{"compound": "ScTl2InCl6", "space_group": "R3", "system": "uniaxially strained by -3% along [1-100]", "method": "HSE", "theoretical band gap [eV]": 3.60}
{"compound": "AlRhF6", "space_group": "R-3", "system": "uniaxially strained by -3% along [1-100]", "method": "vdW-DF-C09", "energy relative to the unstrained cell [meV/atom]": 2.886, "uniaxial stress, positive in tension [GPa]": -2.905}
{"compound": "PtAu2Zn", "space_group": "P4/mmm", "method": "r²SCAN", "theoretical band gap [eV]": 0.00}
{"compound": "RbLi2Sb", "space_group": "R-3m", "method": "WC", "formation energy [eV/atom]": -0.61}